rev-vdW-DF2 predicts that NH2(a) → NH(a) + H(a) on the Si-terminated (111) face of NiSi2 (remark: not checked against measurements) has an energy of reaction with all species adsorbed separately of 0.87 eV.

r2SCAN+rVV10//rev-vdW-DF2 gives the elementary step NH2* + O* → NH* + OH* on β-Mo2N(001) with mixed Mo/N termination (remark: not checked against measurements) an energy of reaction with all species adsorbed separately of 0.16 eV.

optB88-vdW//rev-vdW-DF2 gives the dissociation of adsorbed HCOOH into adsorbed CHOH and O on Cl-precovered Rh(111) (6.0 Cl atoms per nm²) (1.01 nm² cell) (remark: not checked against measurements) an energy of reaction with all species adsorbed separately of 0.80 eV.

rev-vdW-DF2//r2SCAN+rVV10 gives the reaction O-H* + Hf(NMe2)4 → O-Hf(NMe2)3* + HNMe2 (Hf(NMe2)4 = tetrakis(dimethylamido)hafnium) at a full inhibitor layer of 2,2,6,6-tetramethyl-3,5-heptanedione (enol) (bound by Hthd + OH* → C11H19O2* + H2O; 1.4 per nm²) on amorphous SiO2 surface with an OH density of 4.1 nm⁻² (1.45 nm² cell) (remark: not checked against measurements; one patch of a glass that a learned potential made; the reference layer relaxed to a lower form; the slab has a lower form) a ΔE_rxn (separated reactants → adsorbed products) of -0.28 eV and a reaction energy to the fully separated products, referenced to the separated reactants of -0.39 eV.

r2SCAN+rVV10 gives the reaction GeH3* → GeH2* + H* (decomposition of an adsorbed fragment; the group's H moves to a surface Si atom that is three or more bonds from its site, and its Ge atom bonds to a surface Si atom that is two bonds from its site) at the two atoms of one dimer (Si-GeH3 and Si-H) on otherwise clean Si(001)-(2×1) surface (2.36 nm² cell) (remark: not checked against measurements; the path was followed in a higher electronic state) an E_rxn of -0.83 eV.

r2SCAN+rVV10//rev-vdW-DF2 gives the reaction Ir(MeCp)(chd)* + O* → Ir(cyclo[C(CH2)CHCHCHCH])(chd)* + OH* on Ir(111) (chd: 1,3-cyclohexadiene) (remark: this method puts whole depositions too far uphill) an energy of reaction with all species adsorbed separately of -2.81 eV.

rev-vdW-DF2 predicts that the surface step SiClF2(ads) → SiF2(ads) + Cl(ads) on CsCl-structured RuSi(110) with mixed Ru/Si termination (remark: not checked against measurements) has an energy of reaction with all species adsorbed separately of 0.48 eV.

r2SCAN+rVV10//rev-vdW-DF2 gives HCN(a) → CN(a) + H(a) on the Si-terminated (110) face of Mo5Si3 (remark: not checked against measurements) an energy of reaction with all species adsorbed separately of -0.21 eV.